Computed values

Formula & Symmetry & System & Method & Calculated energy band gap [eV] \\
\hline
tantalum tungsten nitride (TaW₂N₃) & I4/mmm & lattice parameters set to TaNb₂N₃ values & GGA-PBEsol & 0.00 \\
MgInAlO4 & R3m & +2% uniaxial strain along [1-100], other dimensions held & HSE & 4.15 \\